compound; space group; case; functional; remark; result
tetragonal Cr-Co compound CrCo8; I4/mmm; -; r2SCAN; doubtful: the cell isn't fully relaxed; calculated band gap 0.00 eV
Cs4OI2; I4/mmm; -; PBEsol; -; volume 45.6 Å³ per atom
orthorhombic Cu-Rh-Al compound CuRh2Al4; Cmmm; -; rSCAN; -; density of states within about 0.2 eV of the Fermi level 0.354 states/eV per atom
tetragonal Rb2LiTcO4 (rubidium lithium technetium oxide); I-4; -; revPBE0; -; calculated band gap 2.76 eV
CdAl2S4; R-3m; -; r²SCAN+D3(BJ); -; formation energy -1.14 eV per atom
trigonal Zr6N (zirconium nitride); P-31m; -; r2SCAN; -; "resistivity from phonons at 300 K (in the basal plane) 100.1 μΩ cm; resistivity from phonons at 300 K (along c) 80.03 μΩ cm; electron-phonon coupling constant λ 0.609; electrons' mean free path at 300 K 3.448 nm"
monoclinic Zr3S5Se; Cm; in the Sn3S5Se lattice; PET-MAD-S 1.6+D3(BJ) (machine-learned potential); -; lowest optical phonon at the zone centre (negative if imaginary) 59.25 cm⁻¹
rhombohedral TiNbC2 (titanium niobium carbide); R-3m; -; r²SCAN-L; -; "density of states within about 0.2 eV of the Fermi level 0.324 states/eV per atom; mean Fermi velocity 6.054 10⁵ m/s"